the reaction Rh(hfac)(CO)2* → Rh(hfac)(CO)* + CO* on Rh(211) precovered with 5.6 O per nm², 1.78 nm² cell, hfac: hexafluoroacetylacetonate / RPBE//rev-vdW-DF2 (remark: the reactant is unbound in this method, so this means little) / intrinsic activation energy of the surface step, from the adsorbed reactant: 0.19 eV
HCOOH* decomposition to COOH* and H* on the (111) face of iridium carrying 1.9 acetylacetonate groups per square nanometer, 1.61 nm² cell, acac: acetylacetonate / RPBE//rev-vdW-DF2 / intrinsic activation energy of the surface step, from the adsorbed reactant: 0.86 eV / reverse reaction barrier with respect to separately adsorbed products: 1.62 eV
N2O* → NO* + N* on Ru(0001) precovered with 5.9 Cl/nm², lateral cell area: 1.02 nm² / RPBE//rev-vdW-DF2 / intrinsic activation energy of the surface step, from the adsorbed reactant: 0.43 eV / reverse reaction barrier with respect to separately adsorbed products: 2.10 eV / E_TS − E(gas-phase reactant): 0.27 eV / transition-state energy relative to that on the clean surface, both referenced to the gas phase: 0.42 eV
elementary step SiH(CH3)3* → SiH(CH3)2* + CH3* on Mo(110) at an Br precoverage of 5.3 nm⁻², lateral cell area: 1.12 nm² / optB88-vdW//rev-vdW-DF2 (remark: the same calculation in rev-vdW-DF2 missed its lab check on clean surfaces' barriers; the layer rearranges into a higher form than its reference, and a lower one may exist; only an estimate, as no saddle converged) / intrinsic activation energy of the surface step, from the adsorbed reactant: 0.86 eV
Ru(PF3)4* fragmentation step giving Ru(PF3)3* + PF3* on a RuAl(110) slab with an Al/Ru mixed termination / optB88-vdW//rev-vdW-DF2 (remark: the same calculation in rev-vdW-DF2 missed its lab check) / intrinsic activation energy of the surface step, from the adsorbed reactant: 0.42 eV